Simulation summary

r²SCAN+U run on Na4CuPoO6 [C2/c] finished: magnetic moment on the copper atom = 0.66 Bohr magnetons
r2SCAN run on MnFe3 [P63/mmc] finished: magnetic moment on the manganese atom = -3.83 Bohr magnetons, magnetic moment on the iron atom = 2.40 Bohr magnetons
r2SCAN run on MnFe2Ir [I4/mmm] finished: magnetic moment on the manganese atom = -3.56 Bohr magnetons, magnetic moment on the iron atom = 2.94 Bohr magnetons, magnetic moment on the iridium atom = 0.33 Bohr magnetons
r2SCAN run on Ti3NbAl2 [P-3m1] finished: magnetic moment on the niobium atom = -0.03 Bohr magnetons
r2SCAN run on KBaRu2O8 [C2/m] finished: magnetic moment on the ruthenium atom = 0.59 Bohr magnetons
r²SCAN+U run on Gd2V2O7 [Fd-3m] finished: magnetic moment on the vanadium atom = 0.85 Bohr magnetons
r2SCAN run on Ni2PtIn [P4/mmm] finished: magnetic moment on the nickel atom = 0.50 Bohr magnetons, magnetic moment on the platinum atom = 0.09 Bohr magnetons
r²SCAN+rVV10 run on CsIrCl6 [R-3m] finished: magnetic moment on the iridium atom = 0.90 Bohr magnetons, magnetic moment on the chlorine atom = 0.11 Bohr magnetons
r2SCAN run on V3Cr2Ru [P4/mmm] finished: magnetic moment on the chromium atom = 1.49 Bohr magnetons, magnetic moment on the ruthenium atom = 0.30 Bohr magnetons
r2SCAN run on Zr6Co5Ir [Cmmm] finished: magnetic moment on the iridium atom = 0.20 Bohr magnetons
r2SCAN run on Zn4CrSe5 [Cm] finished: magnetic moment on the chromium atom = 3.47 Bohr magnetons
r2SCAN run on BaNiHfS3 [P21/m] finished: magnetic moment on the nickel atom = 0.10 Bohr magnetons